A vanadium atom occupying a tungsten lattice site in WHf2Cr2C5 (R-3m, rhombohedral) (1/4 substitution) was studied in r2SCAN meta-GGA, where its lattice constant a equals 3.140 Å, its lattice constant c equals 37.21 Å, its mean distance from the doped site to its 6 nearest neighbours equals 2.148 Å and its change in volume per atom equals -0.812 %.
Within r2SCAN meta-GGA, Rh7ScCa2P3 (I-4m2, tetragonal) is found to have a lattice constant a of 4.004 Å and a lattice constant c of 26.16 Å.
Within r2SCAN meta-GGA, LaSc3O6 (R3) is found to have a lattice constant a of 5.540 Å and a lattice constant c of 14.33 Å.
Within r2SCAN meta-GGA, As substituting for Te (next to 6 Sn) in Sn4Ge2S3Te3 (Pm) (1 in 6) is found to have a lattice constant a of 7.128 Å, a lattice constant b of 4.124 Å, a lattice constant c of 10.94 Å, a mean distance from the doped site to its 6 nearest neighbours of 2.957 Å and a change in volume per atom of -4.221 %.
Ga2AlAs3 (I-4m2) was studied in r2SCAN meta-GGA, where its lattice constant a equals 4.012 Å and its lattice constant c equals 16.99 Å.
Mg4Sr (I4/m, tetragonal) was studied in DFT (PBEsol), where its lattice constant a equals 7.185 Å, its lattice constant c equals 5.305 Å, its density equals 2.241 g/cm³, its mean distance to the nearest neighbour equals 3.008 Å and its shortest distance between two atoms equals 2.899 Å.
A chromium atom occupying a germanium lattice site (Cr_Ge) in Ga2Ge2O7 (P2_1/c, monoclinic) (1/8 substitution) was studied in HSE06 hybrid DFT, where its lattice constant a equals 4.997 Å, its lattice constant b equals 9.723 Å, its lattice constant c equals 5.609 Å, its mean distance from the doped site to its 4 nearest neighbours equals 1.755 Å and its change in volume per atom equals 0.193 %.
An aluminum atom occupying a beryllium lattice site (Al_Be) in BeNaP (P-6m2, hexagonal) (1/12 substitution) was studied in r2SCAN meta-GGA, where its lattice constant a equals 3.690 Å, its lattice constant c equals 4.466 Å, its mean distance from the doped site to its 3 nearest neighbours equals 2.270 Å and its change in volume per atom equals 1.657 %.